First-principles data

PBEsol ΔSCF on r²SCAN+rVV10 geometries predicts that a surface Ru atom (bonded to 2 H and 9 Ru; level with the adsorbate-free surface's top heavy atom) beside reacted SiH2(NHtBu)2 (turned into C8H23N2Si (with H from the slab, on Ru)) on Ru(0001) surface with a monolayer of hydrogen adsorbed at fcc hollow sites (areal coverage of 0.63 per square nanometer) (remark: its lab check passed, but had no case like this; other products may be lower) has a Ru 3d5/2 binding energy (referenced to the Fermi level, calibrated to one measured line) of 279.67 eV and a XPS chemical shift of Ru 3d5/2 from the substrate component of -0.33 eV.